Simulation summary

compound  symmetry  system  theory  result
(10$\bar{1}$1) Pt$_2$NiIn$_4$ surface  R$\bar{3}$m  film 10.9 angstroms in thickness  BEEF-vdW  computed band-gap energy 0.00 eV
(10$\bar{1}$1) SrMg$_2$As$_2$ surface  P$\bar{3}$m1  film 16.9 angstroms in thickness  DFT (r2SCAN)  IP 3.94 eV